First-principles data

| formula | case | theory | remark | Arrhenius activation energy of the surface reaction starting from the adsorbed state at 250 °C [eV] | log10 k_fwd (k_fwd in s⁻¹, adsorbed reactant) at 250 °C | log10 of the rate constant of the reverse reaction in s⁻¹ at 250 °C | log10 of the reactive sticking coefficient at 250 °C |
|---|---|---|---|---|---|---|---|
| Si(100)-2×1:H, with a single H on every dimer atom | reaction Mo(MeCp)(CO)2(NO) → Mo(MeCp)(CO)(NO)* + CO (Mo(MeCp)(CO)2(NO) = dicarbonyl(methylcyclopentadienyl)(nitrosyl)molybdenum), 1.18 nm² cell, gas at 10 Pa | transition-state theory on HSE06-D3(BJ)//r²SCAN+rVV10 | r2SCAN+rVV10 missed its lab check on sticking probabilities | 1.48 | -1.5 | 2.9 | -13.5 |